Computed values

Within PET-MAD-S 1.6 (machine-learned potential), ordered Mg<sub>0.5</sub>Cd<sub>0.5</sub>Se<sub>0.75</sub>S<sub>0.25</sub> [P1] is found to have a V/N of 26.0 A^3/atom.
RbNa2Sc3Te6 [Cm] was studied in DFT-HSE06, where its calculated bandgap energy equals 1.56 eV.
ordered Zn<sub>0.25</sub>Cd<sub>0.75</sub>S<sub>0.25</sub>Se<sub>0.5</sub>Te<sub>0.25</sub> [P1] was studied in DFT-r2SCAN, where its calculated bandgap energy equals 1.17 eV.
Within DFT-HSE06, Mg<sub>2</sub>VO<sub>3</sub> [C2/m] is found to have an effective mass of electrons of 0.38 m_0.
Hf<sub>4</sub>N [Cmmm] was studied in RPA@r²SCAN, where its formation enthalpy equals -0.73 eV atom⁻¹.
Ti<sub>3</sub>Ir<sub>2</sub>Pt [P4/mmm] ((001) in-plane biaxial strain of +1.2%) was studied in DFT-r2SCAN, where its out-of-plane strain normal to (001) equals -1.188 %.
Within PET-MAD-S 1.6 (machine-learned potential), KLiCdSe<sub>2</sub> [P3m1] is found to have a B<sub>0</sub> of 31 GPa.
Within MACE-MPA-0 (machine-learned potential), Mo<sub>7</sub>Ge [Pm-3] (remark: without LO-TO splitting) is found to have a highest Γ-point phonon frequency of 215 cm^-1.